Crystal & Symmetry & System & Functional & Remark & Result & measured \\
\hline
V$_4$Mo & R$\bar{3}$m & at 12 GPa & DFT (r2SCAN) & - & lowest zone-center optical phonon frequency (negative if imaginary) 222.0 cm-1 & - \\
AgSnSb & F$\bar{4}$3m & - & hybrid DFT (HSE06) & - & lowest zone-center optical phonon frequency (negative if imaginary) 39.84 cm-1 & - \\
gallium telluride & R$\bar{3}$m & +0.75% uniaxial strain along [11-20] & rVV10 & - & lowest zone-center optical phonon frequency (negative if imaginary) 44.20 cm-1 & - \\
ZrMo$_4$ & R$\bar{3}$m & - & hybrid DFT (HSE06) & - & lowest zone-center optical phonon frequency (negative if imaginary) 191.6 cm-1 & - \\
YSeF & P63mc & on the lattice of BiSeF & DFT (PBEsol) & - & lowest zone-center optical phonon frequency (negative if imaginary) 42.27 cm-1; relative permittivity ε$_r$ (electronic contribution, averaged over directions) 4.969; long-wavelength refractive index n$_∞$ averaged over polarisation directions 2.229; signed birefringence (n$_ε$ − n$_ω$) -0.065 & - \\
Na2HgSiS4 & I-42m & -4.5% uniaxial strain along [110], other dimensions held & DFT (r2SCAN) & - & lowest zone-center optical phonon frequency (negative if imaginary) 32.94 cm-1 & - \\
Pb$_6$SiO$_8$ & F$\bar{4}$3m & - & DFT (LDA) & - & lowest zone-center optical phonon frequency (negative if imaginary) -29.03 cm-1 & - \\
ordered Sn$_{0.375}$Ge$_{0.625}$ & P$\bar{4}$m2 & - & PET-MAD-S 1.6 (machine-learned potential) & - & lowest zone-center optical phonon frequency (negative if imaginary) 48.94 cm-1 & - \\
Na$_2$CdSnS$_4$ & I$\bar{4}$ & - & DFT (PBEsol) & - & lowest zone-center optical phonon frequency (negative if imaginary) 67.40 cm-1; relative permittivity ε$_r$ (electronic contribution, averaged over directions) 4.631; long-wavelength refractive index n$_∞$ averaged over polarisation directions 2.152; signed birefringence (n$_ε$ − n$_ω$) 0.041 & - \\
NbGa & Cmcm & -1% biaxial strain in the (010) plane & hybrid DFT (HSE06) & - & lowest zone-center optical phonon frequency (negative if imaginary) 87.17 cm-1 & - \\
VPdNi$_2$Ge$_2$ & P4mm & at 10 GPa & PET-OMAD-S (machine-learned potential) & - & lowest zone-center optical phonon frequency (negative if imaginary) 93.52 cm-1 & - \\
Al$_5$P$_2$As$_2$Bi & R3m & - & PET-OMat-S (machine-learned potential) & - & lowest zone-center optical phonon frequency (negative if imaginary) 38.65 cm-1 & - \\
CaZnP & C2/m & +1% uniaxial strain along [010] & PET-MAD-S 1.6+D3(BJ) (machine-learned potential) & - & lowest zone-center optical phonon frequency (negative if imaginary) 108.9 cm-1 & - \\
barium triselenide & P$\bar{4}$2$_1$m & on the lattice of BaTe3 & DFT (PBEsol) & - & lowest zone-center optical phonon frequency (negative if imaginary) 30.05 cm-1 & - \\
silica & C222$_1$ & +4.5% uniaxial strain along [001], other dimensions held & r²SCAN+D3(BJ) & doubtful: the cell's symmetry or starting geometry may have kept it from a lower structure & lowest zone-center optical phonon frequency (negative if imaginary) -28.40 cm-1; relative permittivity ε$_r$ (electronic contribution, averaged over directions) 2.139 & unstrained SiO2 (amorphous): electronic permittivity = 2.13 \\
BaClBr & R-3m & - & hybrid DFT (HSE06) & - & lowest zone-center optical phonon frequency (negative if imaginary) 45.97 cm-1 & - \\
Ga5N3As2 & R3m & at 2.5 GPa & MACE-MPA-0 (machine-learned potential) & - & lowest zone-center optical phonon frequency (negative if imaginary) 33.33 cm-1 & - \\
CaTiPt$_2$Sn & I$\bar{4}$m2 & - & DFT (r2SCAN) & - & lowest zone-center optical phonon frequency (negative if imaginary) 75.67 cm-1 & - \\
AuSnSb$_2$ & Cmmm & at 2 GPa & hybrid DFT (HSE06) & - & lowest zone-center optical phonon frequency (negative if imaginary) 59.24 cm-1 & - \\
In$_7$P$_3$AsSb$_3$ & R3m & - & PET-MAD-S 1.6+D3(BJ) (machine-learned potential) & metallic, and in good metals electrons carry most of the heat; the lattice part leaves out scattering by electrons, so may be too high & lowest zone-center optical phonon frequency (negative if imaginary) 22.93 cm-1; direction-averaged lattice contribution to the thermal conductivity at 300 K 8.642 W/(m·K); 300 K lattice thermal conductivity (LTC) transverse to the c axis 9.529 W/(m·K); c-axis lattice thermal conductivity at 300 K 6.867 W/(m·K); κ$_l$,avg (300 K, no isotope scattering) 8.670 W/(m·K) & - \\
ordered AlP$_{0.625}$Sb$_{0.375}$ & Pm & +2.25% biaxial strain in the (010) plane & DFT (r2SCAN) & - & lowest zone-center optical phonon frequency (negative if imaginary) 52.32 cm-1 & - \\
HfV$_2$Ga$_4$ & I4/mmm & - & DFT (r2SCAN) & - & lowest zone-center optical phonon frequency (negative if imaginary) 102.8 cm-1 & - \\
PCl$_2$Br & P1 & - & rVV10 & - & lowest zone-center optical phonon frequency (negative if imaginary) 56.18 cm-1 & - \\
CdZn$_4$O$_2$Te$_3$ & R3m & - & SevenNet-l3i5 (machine-learned potential) & - & lowest zone-center optical phonon frequency (negative if imaginary) -113.9 cm-1 & - \\
NBrCl & P$\bar{1}$ & +2.4% biaxial strain in the (100) plane & HSE06+D3 & - & lowest zone-center optical phonon frequency (negative if imaginary) -126.7 cm-1 & - \\
CaPtNiGa2 & I-4m2 & - & HSEsol & - & lowest zone-center optical phonon frequency (negative if imaginary) 115.6 cm-1 & - \\
Pb2Hg3Te5 & I-4m2 & on the lattice of Cd2Hg3Te5 & DFT (PBEsol) & - & lowest zone-center optical phonon frequency (negative if imaginary) -39.16 cm-1 & - \\
Ag$_2$ZrF$_6$ & P$\bar{3}$1m & - & r²SCAN+D3(BJ)-ATM & - & lowest zone-center optical phonon frequency (negative if imaginary) 26.32 cm-1; relative permittivity ε$_r$ (electronic contribution, averaged over directions) 2.656; long-wavelength refractive index n$_∞$ averaged over polarisation directions 1.630; signed birefringence (n$_ε$ − n$_ω$) 0.003 & - \\
AlB2-type HfB2 & P6/mmm & -1.5% uniaxial strain along [11-20] & DFT (r2SCAN) & - & lowest zone-center optical phonon frequency (negative if imaginary) 442.9 cm-1 & - \\
MgZrTiO$_5$ & Cmc2$_1$ & at 4 GPa & DFT (r2SCAN) & - & lowest zone-center optical phonon frequency (negative if imaginary) 101.5 cm-1; relative permittivity ε$_r$ (electronic contribution, averaged over directions) 4.160; long-wavelength refractive index n$_∞$ averaged over polarisation directions 2.040 & - \\
MgAg$_2$Cu & I4/mmm & -2.4% biaxial strain in the (110) plane & DFT (PBEsol) & - & lowest zone-center optical phonon frequency (negative if imaginary) 98.99 cm-1 & - \\
SrCoSi & P4/nmm & - & MACE-MPA-0 (machine-learned potential) & - & lowest zone-center optical phonon frequency (negative if imaginary) 84.41 cm-1 & - \\